Computed values

Task: estimate the r2SCAN ΔSCF on r2SCAN+rVV10 geometries result for a C atom (bonded to H, 2 C and Ru; one of 5 alike) of intact adsorbed Ru(EtCp)2 on bare Ru(0001) (coverage 0.99 per nm²) (remark: not checked against measurements; at best metastable, as a reacted form is lower).
Answer: initial-state part of the C 1s shift (relative to C bonded to H, 2 C and Ru in gaseous Ru(EtCp)2, 1.43, 1.43 and 2.18 Å from its heavy neighbours, after adding the adsorbate-free surface's work function) 2.07 eV

Q: What does optB88-vdW//r2SCAN+rVV10 give for the reaction O-H* + MoCl5 → O-MoCl4* + HCl at a full inhibitor layer of acetic acid (bound by AcOH + OH* → C2H3O2* + H2O; 4.1 per nm²), less one molecule per cell, on OH-terminated amorphous TiO2 (4.1 OH nm⁻²) (1.46 nm² supercell) (remark: not checked against measurements; one patch of a glass that a learned potential made)?
A: The overall reaction energy, separated reactants to separated products is -1.01 eV.

Q: What does DFT-r2SCAN give for an In atom (bonded to 5 O; to 6 O without the defect; 2.43 Å from the defect) at an O vacancy (charge +2; the missing O was bonded to 2 In, 1 Ga and 1 Zn; nearest metals Zn at 2.2 Å, Ga at 2.4 Å, In at 2.4 Å, In at 2.6 Å and Zn at 3.5 Å) in non-crystalline In–Ga–Zn oxide with [In]:[Ga]:[Zn] = 2:1:1 (remark: such values missed their lab check, which had only other elements; a learned potential made the glass)?
A: The ¹¹⁵In quadrupolar coupling constant C_Q is 156 MHz and the EFG asymmetry parameter η is 0.71.

Task: estimate the HSE06 on r2SCAN+rVV10 geometries result for a 4-layer stack of WSe2 in AbA CaC AcA CbC stacking (sites lettered from the bottom, anions in capitals) (remark: not checked against measurements).
Answer: zone-center VBM energy with the top-side vacuum level set to zero -5.299 eV, contribution of layer 1 from the bottom to the valence band maximum 11 %, contribution of layer 2 from the bottom to the valence band maximum 39 %, contribution of layer 3 from the bottom to the valence band maximum 39 %, contribution of layer 4 from the bottom to the valence band maximum 11 % and conduction band minimum at 0.53 of the way along Γ–K relative to the top vacuum level -3.629 eV